First-principles data

With one-shot HSE06 on r²SCAN+rVV10 orbitals and geometries, we obtain for a free-standing (100) film of 8 cation layers cut from anatase (I41/amd) TiO2 (2×1 cell, with 7 H2O taken up on each face per 72 Å² cell) (remark: not checked against measurements; some molecules are loosely bound and turn easily; sensitive to the arrangement of H) a Δ(E_vac − E_VBM) relative to the bare film (bulk VBM, mean of the two faces) of -0.78 eV.
Calculations on gaseous Ir(iPr-amd)⁻ (doublet, rearranged, anion of: (N,N'-diisopropylacetamidinato)iridium) with r²SCAN-D4//ωB97X-D3(BJ) (remark: a ground state's spin is unsure) yield an E_elec(S = 3/2) − E_elec(S = 1/2) of -0.01 eV.
With scalar-relativistic r²SCAN, we obtain for the Se–Cs pair (neutral atoms, isolated) (state: lowest found, energy reference: free atoms) (remark: not checked against measurements) an interatomic potential energy U(r) at r = 2.2 Å of 0.280 eV, an interatomic potential energy U(r) at r = 2.4 Å of -1.408 eV and an interatomic potential energy U(r) at r = 2.6 Å of -2.227 eV.
Calculations on scission of CH3CH2CH* into CH3CH2C* and H* on the (011) face of PtSi terminated by Si (axes b < a < c) with r²SCAN+rVV10//rev-vdW-DF2 (remark: not checked against measurements; the surface itself rearranges) yield a ΔE_rxn (species adsorbed separately) of 0.22 eV.